compound & space group & method & energy of formation [eV per atom] \\
\hline
cubic Ba$_{6}$Ga$_{2}$NF & Fm-3m, no. 225 & r2SCAN+rVV10 & -1.00 \\